Calculated properties

crystal	symmetry	system	theory	remark	result
N absorbed interstitially just under the Si-terminated PtSi(011) surface	-	cell axes with b < a < c, 1.3 N/nm², most stable site 2.37–4.73 Å below the surface	BEEF-vdW on rescaled rev-vdW-DF2 geometries	the same calculation in rev-vdW-DF2 missed its lab check on pure metals; reference state: metastable, as a structure with a displaced host atom lies lower	energy relative to the adsorbed state N* 0.20 eV
gaseous SbCl3(SMe2)	-	name: trichloro(dimethyl sulfide)antimony	CCSD(T)//ωB97X-D3(BJ)	not checked against measurements	ionization energy without geometry relaxation 9.04 eV; adiabatic ionisation energy (cation relaxes to weakly associated fragments) 8.42 eV; vertical electron affinity (VEA) 0.23 eV; adiabatic electron affinity 1.63 eV; vertical photodetachment energy of the anion 3.38 eV
reaction HfH(cyclo[CCHCHCHCH])* → HfH* + cyclo[CCHCHCHCH]* on Hf/N-terminated HfN(100)	-	-	RPBE//rev-vdW-DF2	DFT didn't follow the whole path	activation energy (E$_{a}$) relative to the adsorbed reactant state 2.66 eV
Ru(0001), with a full layer of H in fcc hollows	-	surface Ru atom (bonded to 3 H and 9 Ru, and to N of the adsorbate; 0.1 Å above the adsorbate-free surface's top heavy atom) beside intact adsorbed MeNH2, coverage 0.99 per nm²	r2SCAN+rVV10	-	d$_{min}$(Ru–H) 1.93 Å; longest Ru–H bond 2.00 Å; minimum Ru–Ru bond length 2.69 Å; longest Ru–Ru bond 2.72 Å; Ru(surface)-N(adsorbate) bond distance 2.39 Å
the reaction CH3CH2OH* → CH3CH2O* + H* on Rh(111) precovered with 1.9 (MeCp) per nm²	-	1.57 nm² cell	RPBE//rev-vdW-DF2	-	reverse activation energy relative to the separately adsorbed products 0.48 eV
Si$_{3}$N$_{4}$/Al$_{0.25}$Ga$_{0.75}$N (polar faces)	-	N dangling bond (backed by two Si and one Al) with Se in place of the N (charge +2; 1.4 Å into the amorphous Si3N4 from the interface at the metal face (0001) of Al0.25Ga0.75N; nearest its centre are Se at 0.0 Å, Si at 2.3 Å and Si at 2.3 Å) in a stack	PBEsol on HSE06 geometries	atoms' shifts narrowly missed their lab check; one small model of the interface; includes a wider rearrangement of the stack; its carriers may lie in a trap of the stack's own; a bond of the stack has broken	average initial-state Si 2p BE shift due to the defect for 2 atoms 2.3 Å from its center 0.53 eV; defect-induced initial-state ΔE$_{B}$(Al 2p) for one atom at a distance of 2.4 Å from the defect center 0.50 eV; defect-induced initial-state ΔE$_{B}$(N 1s) for one atom at a distance of 2.9 Å from the defect center 0.50 eV; defect-induced initial-state ΔE$_{B}$(N 1s) for one atom at a distance of 3.0 Å from the defect center 0.64 eV; average initial-state N 1s BE shift due to the defect for 2 atoms 3.1 Å from its center 0.69 eV; initial-state N 1s core-electron binding energy shift (ΔCEBE) induced by the defect on one atom lying 3.2 Å from its centre, the lower in value of 2 classes at that radius 0.61 eV
MeCp–SiCl$_{2}$ bond breaking, cyclo[C(CH$_{3}$)(SiCl$_{2}$)CHCHCHCH]* → (MeCp)* + SiCl$_{2}$*, on Si-terminated HfSi (210) (lattice parameters b < c < a)	-	-	rev-vdW-DF2	-	stretched C-Si bond length in the TS geometry (bond breaking) 3.14 Å; ν$_{imag}$ of the transition state (magnitude, slab frozen) 21 1/cm; Q$_{ads}$^TS (Bader, net) -1.15 e; ZPE correction to E$_{a}$,fwd -0.03 eV
SiCl$_{2}$I$_{2}$ + HI → SiClI$_{3}$ + HCl (gas-phase protonolysis)	-	-	r2SCAN-D4//ωB97X-D3(BJ)	the same calculation in ωB97M-V missed its lab check on activation energies	ΔH‡(298 K) relative to separated reactants on the singlet surface 155.2 kJ/mol
amorphous indium zinc oxide with an atomic In:Zn ratio of 1:1	-	In atom (neighbours O at 2.16, 2.21, 2.23, 2.25 and 2.32 Å; H at 1.80 Å; nearest metal Zn at 2.98 Å; 1.8 Å from the defect) at interstitial H (charge -1; as H on metal; nearest metals In at 1.8 Å, In at 2.7 Å, Zn at 2.9 Å, In at 2.9 Å and Zn at 3.5 Å)	DFT-r2SCAN	not checked against measurements; a learned potential made the glass; the structure isn't a minimum in HSE06; usually not the lowest form at this charge; without the cell's charged background, about 0.2 eV higher per unit of positive charge; with the core hole its sign may differ	In 1s XPS binding energy shift (initial-state approximation) referenced to the mean of all In sites in the defect-free film -0.24 eV; ΔE$_{B}$(In 1s, initial state) with respect to the same site in the defect-free cell -0.52 eV
zinc-blende boron nitride	-	substitutional molybdenum on the boron site ($\mathrm{Mo_{B}}$), net charge: +1, number of unpaired electrons: 2	HSE06 (partly with r2SCAN force constants) + T-matrix	not checked against measurements; the defect's scattering is probably a little low; a charged defect's resonance can depend on the cell's size; leaves out scattering by the defect's spin or reorientation; from a small supercell, whose images affect the defect strongly	lowest-lying phonon scattering resonance frequency, phase-shift derived, sharp or broad 4.5 THz
reaction Al(C2H5)(Cp)* → Al(Cp)* + C2H5* on Al-terminated Ni2Al3(10-11)	-	-	harmonic transition-state theory on RPBE//rev-vdW-DF2	an adsorbate's ring lies on the surface, and has nearly left its metal; the barrier may be far too high, as the path may not begin at the reactant's lowest pose	log10 of the forward rate coefficient in s⁻¹ at 200 °C 4.9; log10 of the forward rate coefficient in s⁻¹ at 300 °C 6.3; log10 of the forward rate coefficient in s⁻¹ at 400 °C 7.2
α-cristobalite SiO2(101) with 4.9 single silanols per nm²	-	C atom (in C8H24N4O3Ta; bonded to 2 H, N and O) of the adsorbed product of the step O-Ta(NMe2)4* + O3 → O-Ta(NMe2)3(NMeCH2-OOOH)* (earlier: Ta(NMe2)5 binds at O-H and loses NMe2 as HNMe2), coverage 0.61 per nm²	r2SCAN ΔSCF on r2SCAN+rVV10 geometries	its lab check passed, but had no case like this; the product may have lower forms	E$_{B}$(C 1s) (adsorbate-free surface E$_{vac}$ = 0, calibrated to one experimental line) 292.25 eV
amorphous Ga-Zn oxide (Ga:Zn = 1:5)	-	O atom (bonded to 1 Ga and 2 Zn; 3.76 Å from the defect) at an O vacancy (charge +2; the missing O was bonded to 4 Zn; nearest metals Zn at 1.9 Å, Zn at 2.0 Å, Zn at 2.3 Å, Zn at 2.4 Å and Ga at 2.9 Å)	HSE06 on r2SCAN geometries	such values missed their lab check; a learned potential made the glass	¹⁷O quadrupole coupling C_Q (eQV_zz/h) 3.84 MHz
amorphous oxide with a metal composition of In:Ga:Zn = 2:3:1	-	O atom (bonded to 1 Ga and 2 Zn; 2.84 Å from the defect) at an O vacancy holding two H (charge 0; as two H on metals; the missing O was bonded to 1 In and 2 Ga; nearest metals In at 1.9 Å, Ga at 2.0 Å, Ga at 2.5 Å, Ga at 3.2 Å and Ga at 3.6 Å)	DFT-r2SCAN	such values missed their lab check; a learned potential made the glass; includes a lasting rearrangement of the glass	¹⁷O quadrupole coupling C_Q (eQV_zz/h) 3.62 MHz; η (EFG) 0.67
fcc cobalt	-	niobium substitutional ($\mathrm{Nb_{Co}}$)	RPBE	this method missed its lab check	principal value of the isotropic elastic dipole tensor, P (positive = expansive) 7.2 eV
vanadium aluminum carbide	P6$_{3}$/mmc	tantalum interstitial defect ($\mathrm{Ta_{i}}$)	optB86b-vdW on r2SCAN geometries	not checked against measurements; it pushes an atom of V off its site	solution energy of Ta relative to bulk Ta 4.02 eV
TiAlN2	I41/amd	C trapped at a vacancy of N, C next to 3 Al and 3 Ti, including the vacancy's formation, C taken from CH4 with release of H2, removed N referred to the pure element	DFT-r2SCAN	not checked against measurements	dissolution energy neglecting zero-point vibrations 3.45 eV; heat of solution with zero-point correction 2.91 eV
Si(110) surface with each topmost Si atom bonded to one H atom	-	etch step (*Si)(*SiH)2Si(NH2) + H2O(g) → (*Si)(*SiH)Si(NH2)(OH) + *SiH2 (H2O breaking the Si-Si chain bond), cell area 1.25 nm²	transition-state theory on HSE06-D3(BJ)//r2SCAN+rVV10 with a ωB97M-V cluster correction	r2SCAN+rVV10 missed its lab check on barriers	log10 of the reaction rate per free site in s⁻¹ from the gas phase at 1 Torr and 25 °C -33.3; log10 of the reaction rate per free site in s⁻¹ from the gas phase at 1 Torr and 250 °C -18.3; log10 of the reaction rate per free site in s⁻¹ from the gas phase at 1 Torr and 600 °C -10.1; decadic logarithm of the barrier-crossing rate constant in s⁻¹ from the adsorbed state at 25 °C -27.7; decadic logarithm of the barrier-crossing rate constant in s⁻¹ from the adsorbed state at 250 °C -11.3
cubic diamond (carbon)	-	yttrium substitutional ($\mathrm{Y_{C}}$), N↑ − N↓ equivalent to 1 μB at q = +2 and 0 μB at q = +1	HISS	may be a broken-symmetry spin state; the spin is unsure; such values missed their lab check	vertical luminescence energy for conduction-band electron capture, initial defect charge +2 5.16 eV; vertical electron photoionization energy of the defect in charge state +1 5.85 eV; classical (Franck-Condon) emission energy for radiative hole capture at charge +1 0.16 eV; vertical valence-band-to-defect transition energy, initial charge +2 0.86 eV
hafnium orthosilicate	I4$_{1}$/amd	vacancy-fluorine pair ($\mathrm{V_{Hf}}$–$\mathrm{F_{O}}$), charge 0, spin 1/2, about C1 symmetry, nucleus: Hf with 8 O at 1.97 to 2.39 Å, 2.39 Å from the atom with the most spin	DD-PBE0 on HSE06 geometries	this charge is never the stable one	Voronoi spin population of the atom -0.007 electrons
Ti(NMe2)4 adsorbed on bare rutile TiO2(110)	-	molecularly adsorbed at 0.87 per nm²	rev-vdW-DF2//r2SCAN+rVV10	not checked against measurements; partly dissociated, with a bond stretched by over 18%; depends on the slab's thickness; at best metastable, as a reacted form is lower in r2SCAN+rVV10	adsorption energy E$_{ads}$ (negative = exothermic) -1.09 eV
a-Ga$_{2}$O$_{3}$	-	72 Ga atoms, quenched, defect-free, sample ID 6	HSE06 on r2SCAN geometries	such values missed their lab check; a learned potential made the glass	mean absolute ⁷¹Ga quadrupolar coupling constant C_Q over all sites 17.5 MHz; magnitude of the ⁷¹Ga quadrupole coupling constant C_Q averaged over the 37 atoms with 4 O nearest neighbors 17.5 MHz; magnitude of the ⁷¹Ga quadrupole coupling constant C_Q averaged over the 31 atoms with 5 O nearest neighbors 18.0 MHz; magnitude of the ⁷¹Ga quadrupole coupling constant C_Q averaged over the 4 atoms with 6 O nearest neighbors 13.1 MHz
gallium(III) phosphide	-	oxygen-nitrogen pair ($\mathrm{O_{P}}$–$\mathrm{N_{P}}$), Cs geometry, charge q = +1	PBEsol at r2SCAN's lattice	-	shortest defect bond length d_N-Ga from a single-k-point calculation in the 64-site supercell 1.960 Å; mean bond length d_O–Ga from the defect O to its 3 nearest Ga atoms (64-atom host supercell, 1×1×1 k-mesh) 2.014 Å
stibnite antimony sulfide	-	platinum interstitial defect ($\mathrm{Pt_{i}}$)	r2SCAN+rVV10	-	closest platinum–sulfur distance, charge state +4 2.44 Å; closest platinum–sulfur distance, charge state 0 2.22 Å; closest platinum–sulfur distance, charge state -2 2.40 Å